DFT results

HSE run on H_i in the interfacial region of GeO2 on Ge(001), amorphous GeO2 layer, 0.3 Å away from interface 2, bonded to 1 oxygen when the charge is +1 and to 1 germanium when it is -1 (remark: one site in one model; its rebonding leaves an atom further out short of a bond; this method missed its lab check) finished: isotropic Ge-73 hyperfine coupling constant of the atom with the largest spin density, charge state 0 = -159.7 MHz